Calculated properties

Formula; Space group; System; Functional; Remark; Result
C10H10Cl2CdN6O2; No. 2; P = 1 GPa; r2SCAN+D3(BJ); without LO-TO splitting; highest zone-center phonon frequency 3560 cm⁻¹
ReCaF6; No. 148; under uniaxial strain of -0.8% in the [0001] direction; PBEsol; -; "largest spin moment on one atom 2.348 μB; median energy of the optical transitions 10.73 eV"
GaNiMg2O6; No. 146; -1% (0001) biaxial strain; GAM; -; "density of states within about 0.2 eV of the Fermi level 0.559 states/eV per atom; spin polarisation near the Fermi level -87.21 %; largest spin moment on one atom 0.205 μB"
GaBr2I; No. 12; with the lattice vectors of ScBr2I; MACE-MPA-0+D3(BJ) (machine-learned potential); -; bulk modulus 8 GPa